Computed values

Crystal & Space group & System & Method & Remark & Result \\
\hline
AgGaMgPt & F$\bar{4}$3m & - & MS-PBEl & - & density of states within about 0.2 eV of the Fermi level 0.299 states/eV per atom; mean Fermi velocity 10.96 10⁵ m/s \\
orthorhombic BaCu$_2$S$_2$ & - & neutral missing sulfur atom (site 2 of 2), 40-atom cell, chemical potentials of the pure elements & optB88-vdW & doubtful: it includes the strain energy of another functional's geometry & defect formation energy 3.4 eV \\
As$_2$GeTe$_4$ & R$\bar{3}$m & sulfur substitutional on germanium, substitution level 1/4 & mBEEF & doubtful: it includes the strain energy of another functional's geometry & substitution energy 1.5 eV \\
TaNbW2Co12 & Fmm2 & - & MACE-MPA-0 (machine-learned potential) & - & transverse speed of sound in a polycrystal 2.891 km/s; elastic Debye temperature 421.2 K \\
PbSSeSn & P2/m & gallium substitutional on lead (next to 4 S and 2 Se), substitution level 1/8 & vdW-DF3-opt2 & doubtful: it includes the strain energy of another functional's geometry & substitution energy 0.6 eV \\
Co$_2$HfNiSi$_5$ & P3m1 & - & HSEsol & - & density of states within about 0.4 eV of the Fermi level 0.274 states/eV per atom \\
AlN$_6$Sc$_4$Y & Pmm2 & neutral missing yttrium atom, 48 atoms per supercell & r2SCAN & doubtful: the moment doesn't fit the electron count, so bands are partly filled on this k-mesh & net spin moment of the cell 1.492 μB; largest spin moment on one atom 0.363 μB \\
ordered W$_{0.5}$Mo$_{0.5}$Al(110) surface & P4mm & 9.1 Å thick film & mBEEF & - & density of states within about 0.2 eV of the Fermi level 0.455 states/eV per atom \\
InAlN2 & Pmm2 & Cd substituting for In (site 1 of 2), 1 in 12 & HSE06 & doubtful: it includes the strain energy of another functional's geometry & substitution energy 2.6 eV \\
Cl$_4$FePd & I$\bar{4}$ & chromium substitutional on iron, substitution level 1/4 & r2SCAN+rVV10 & - & substitution energy 0.1 eV \\
AgMg$_4$PdPt$_2$(11$\bar{2}$0) surface & R$\bar{3}$m & 11.2 Å thick film & PET-OMat-S (machine-learned potential) & - & surface energy 1.0 J/m2 \\
TiTa2NbMo4 & R-3m & (11-20) surface, 9.0 Å film & r2SCAN & - & mean distance to the nearest neighbour 2.710 Å; distance between the film's outermost nuclei 6.738 Å; shortest distance between two atoms 2.674 Å \\
ScPt5Zn4 & P4/mmm & - & r2SCAN & - & energy of formation -0.8 eV/atom \\
FMnO$_3$Sr$_2$ & P4/nmm & potassium substitutional on strontium (next to 5 F and 4 O), doped with 25% potassium & PBEsol & not the ground state & density of states within about 0.4 eV of the Fermi level 0.168 states/eV per atom; spin polarisation near the Fermi level 66.94 %; net spin moment of the cell 6.929 μB; largest spin moment on one atom 2.902 μB \\
BiSiTe$_3$ & P$\bar{3}$1m & atomically thin sheet, 2L & r2SCAN+D3(BJ) & - & hole mass (harmonic mean over directions) 0.664 m_e \\
C$_8$Ta$_5$Ti$_3$ & C222 & - & SCAN+rVV10 & - & density of states within about 0.4 eV of the Fermi level 0.286 states/eV per atom \\
BaSi$_2$ & P4$_3$32 & chlorine substitutional on silicon, substitution level 1/32 & r2SCAN & - & lattice constant a 6.785 Å; mean distance from the doped site to its 3 nearest neighbours 2.939 Å; change in volume per atom 2.152 % \\
D019 Ir$_3$W & P6$_3$/mmc & cadmium substitutional on tungsten, substitution level 1/6 & HSE06 & - & substitution energy 1.4 eV \\
Ag$_2$K$_2$Se$_4$Ti & C222 & neutral selenium-on-silver antisite defect (site 2 of 2), 36 atoms per supercell & LDA & - & calculated widest gap near the Fermi level 1.278 eV; calculated gap between filled and empty levels 0.000 eV \\
AlMnSc & Imma & neutral scandium-on-aluminum antisite defect, 36-atom cell, chemical potentials of the pure elements & HSE06 & doubtful: it includes the strain energy of another functional's geometry & defect formation energy -15.3 eV \\
As$_2$Ga$_7$P$_2$Sb$_3$ & Cm & selenium substitutional on antimony (site 1 of 3), substitution level 1/9 & PBEsol & doubtful & substitution energy -0.5 eV \\
CoNiSi & Pnma & - & LDA & - & density of states within about 0.4 eV of the Fermi level 0.786 states/eV per atom \\
As$_4$AuLa$_2$Pd$_3$ & P$\bar{4}$m2 & neutral missing lanthanum atom, 30-atom cell, chemical potentials of the pure elements & MACE-MPA-0 (machine-learned potential) & - & defect formation energy 4.1 eV \\
ordered Ga$_{0.75}$Al$_{0.25}$P$_{0.5}$Sb$_{0.5}$ & Pm & neutral missing gallium atom (site 1 of 3), 32-atom cell, chemical potentials of the pure elements & SevenNet-l3i5 (machine-learned potential) & - & defect formation energy 1.4 eV \\